Simulation summary

MgAg2Cu [I4/mmm], +2.4% biaxial strain in (110), no Poisson relaxation; r2SCAN; density of states N(E) averaged over approximately EF ± 0.2 eV: 0.290 states/eV per atom; mean Fermi speed: 12.71 10⁵ m/s; strain-induced change in total energy: 11.21 meV atom⁻¹; average of the two in-plane principal stresses (tension taken as positive): 4.406 GPa
W3Cr5 [P4/mmm]; r2SCAN; cell parameter a: 2.975 Å; unit-cell edge length c: 11.87 Å; density: 12.83 g/cm3; mean nearest-neighbour distance: 2.555 Å
KFeO6Cl [P312]; PBE0; lowest zone-center optical phonon frequency (negative if imaginary): 101.2 cm-1
NbRuNiCu [Pmmm]; MACE-MPA-0 (machine-learned potential) (remark: without LO-TO splitting); top zone-centre optical mode: 241 cm-1